Simulation summary

* K$_2$HOBr in P2$_1$/m: r2SCAN computed band gap 4.29 eV
* ordered In$_{0.25}$Al$_{0.75}$P$_{0.5}$Sb$_{0.25}$As$_{0.25}$ in Cm: HSE03 computed band gap 1.42 eV